| Compound | Case | Theory | Q_O (Bader, single atom at r = 3.2 Å from the defect centre) [e] | Q_Si (Bader, single atom at r = 3.3 Å from the defect centre) [e] | Q_O (Bader, single atom at r = 3.6 Å from the defect centre) [e] | net Bader charge of one oxygen atom located 3.8 Å from the center of the defect, for the lower-valued of 2 kinds of site there [e] | q_Bader(O) for one atom 3.8 Å from the defect center (higher of 2 distinct values at this distance) [e] | Q_Si (Bader, single atom at r = 3.8 Å from the defect centre) [e] |
|---|---|---|---|---|---|---|---|---|
| low quartz (SiO₂) | Oᵢ–Zr(Si) center, charge -2 | DFT-r2SCAN | -1.48 | 3.22 | -1.62 | -1.60 | -1.52 | 3.24 |